compound	symmetry	case	functional	remark	m<sub>e</sub>* [mₑ]
C<sub>22</sub>H<sub>8</sub>NiO<sub>6</sub>S<sub>12</sub>	No. 14	-	MGGAC	doubtful: the result may have an error that comes from the set-up or the analysis	2.23
ordered Zn<sub>0.5</sub>Cd<sub>0.5</sub>Se<sub>0.25</sub>Te<sub>0.75</sub>	No. 38	-	r2SCAN	-	0.11
β-NaFeO2-type MgSiN<sub>2</sub>	-	P = 6 GPa	PBEsol	-	0.37
Cd<sub>3</sub>PbS<sub>4</sub>	No. 6	under biaxial strain of +2.25% in the (001) plane	LAK	-	0.32